First-principles data

the gas-phase dissociative ionization e⁻ + Ir(SiH3)(CO)4 → Ir(SiH3)(CO)3 + CO⁺ + 2 e⁻ | r2SCAN-D4//ωB97X-D3(BJ) (remark: not checked against measurements) | 0 K thermochemical threshold energy: 15.24 eV
single O atom adsorbed on the pristine β-Si₃N₄(0001) surface | transition-state theory on HSE06//r2SCAN+rVV10 with r2SCAN+rVV10's prefactor (remark: the same calculation in r2SCAN+rVV10 missed its lab check on barriers; the surface is metastable, as it has a lower form) | adatom hop rate per path along the easy diffusion direction at 25 °C: 5.7e-11 s⁻¹ | adatom hop rate per path along the easy diffusion direction at 100 °C: 2.6e-06 s⁻¹ | adatom hop rate per path along the easy diffusion direction at 250 °C: 0.54 s⁻¹ | adatom hop rate per path along the easy diffusion direction at 400 °C: 480 s⁻¹
polar Pca2₁ phase of Hf₀.₅Zr₀.₅O₂ with 3.12 cat.% Mg and compensating vacancies on 1.56% of O sites, (001) film, biaxial strain ε = -2%, one Zr₁₆Hf₁₅MgO₆₃ quasirandom cell, lowest-lying unconstrained +P to −P path found, 32 f.u. | DFT-PBEsol (remark: not checked against measurements; the path passes a structure below both polar states) | ferroelectric switching energy barrier: 28.3 meV per formula unit
zinc-blende SiGe (space group F-43m), Hg on Si's site, an ordered alloy, in its lowest form at each charge | DFT-HSE06 (remark: the spin is unsure; not checked against measurements) | CTL (0/-1) referenced to the valence band edge, cell volume changed hydrostatically by -1.5%: 0.344 eV | CTL (0/-1) referenced to the valence band edge, cell volume changed hydrostatically by +1.5%: 0.347 eV | defect level (0/-1) above E_v with -2% biaxial strain in the (001) plane, in the energetically preferred orientation: 0.313 eV | defect level (0/-1) above E_v with +2% biaxial strain in the (001) plane, in the energetically preferred orientation: 0.159 eV | CTL (0/-1) from the valence band edge at -1% strain, [110] uniaxial loading, most favourable orientation: 0.256 eV
Ti(C₂H₅)F₃* → TiF₃* + C₂H₅* on the Al-terminated γ-TiAl (110) surface | r2SCAN+rVV10//rev-vdW-DF2 (remark: the same calculation in rev-vdW-DF2 missed its lab check; the slab's lower magnetic state isn't used) | energy barrier for the surface reaction from the adsorbed initial state: 1.16 eV
fcc Ir(111)/rocksalt TiN(001)/fcc Ir(111) heterostructure with a TiN thickness of 6 atomic planes, bottom-to-top order, 16:11:16 commensurate interface supercell (surface cells per layer), max. strain 2.4%, layer-to-layer twist of close-packed rows 4°, then 4°, top electrode twinned with respect to the bottom one | DFT-r2SCAN (remark: an idealized interface) | interlayer spacing between the TiN and the upper Ir: 2.42 Å | d_min(N-Ir) between the TiN and the top Ir: 2.14 Å | d_min(Ti-Ir) between the TiN and the top Ir: 2.51 Å
cyclo-[CH(CH₂CH₃)CH₂CH₂CH₂CH₂] on Si-terminated NiSi₂(111) | r2SCAN+rVV10//rev-vdW-DF2 (remark: the same calculation in rev-vdW-DF2 missed its lab check) | adsorption energy ΔE_ads (exothermic negative): -0.54 eV | formation energy relative to CH₄(g) and H₂(g): 4.73 eV
gas-phase dissociative ionization e⁻ + Ni(CO)2(NCMe) → Ni(CO)2 + MeCN⁺ + 2 e⁻, NCMe: acetonitrile | r2SCAN-D4//ωB97X-D3(BJ) (remark: not checked against measurements) | 0 K thermochemical threshold energy: 12.92 eV
Ir(111)-(2×2)-O (θ = 1/4, fcc sites), F atom (bonded to C; one of 3 alike) of intact adsorbed CF3COOH, at a coverage of 0.98/nm² | r2SCAN+rVV10 (remark: at best metastable, as a reacted form is lower; a bond of the surface opens) | d(F–C): 1.33 Å | perpendicular height above the outermost heavy atom of the adsorbate-free substrate: 3.3 Å
a-In–Ga–Zn–O with cation ratio In:Ga:Zn = 1:2:1, O atom (bonded to 2 In and 2 Zn; 3.51 Å from the defect) at an O vacancy (charge 0; the missing O was bonded to 1 In, 1 Ga and 1 Zn; nearest metals Ga at 1.6 Å, Zn at 1.8 Å, In at 2.0 Å, Zn at 3.4 Å and Ga at 3.5 Å) | HSE06 on r2SCAN geometries (remark: such values missed their lab check; a learned potential made the glass) | electric quadrupole coupling constant C_Q of the O-17 nucleus: -1.67 MHz
RuCl₂(CO)₂(ads) → RuCl₂(CO)(ads) + CO(ads) on O-covered Ru(0001), initial O coverage 9.8 atoms nm⁻², surface cell area 1.02 nm² | rev-vdW-DF2 (remark: this method puts whole depositions too far uphill; the layer rearranges into a higher form than its reference, and a lower one may exist) | reaction energy relative to isolated adsorbed species, without coadsorbate interactions: -0.24 eV
vitreous InGaZnO₄, one H2 molecule, bottleneck in one cell, ring of 2 Ga + 1 In + 2 Zn + 5 O, center 1.55 Å from the closest atom of the pristine glass, closest contact d(H–O) = 1.86 Å | r2SCAN+rVV10 (remark: a learned potential made the glass; bonds of the glass change; for the intact gas, which may also react with the glass) | hopping distance for the barrier crossing: 3.9 Å | largest net atomic displacement in the glass network on barrier crossing: 1.0 Å | energy barrier for that single jump from its higher-energy side at coarser settings: 0.67 eV | single-hop migration barrier from the deeper site (coarser settings): 0.96 eV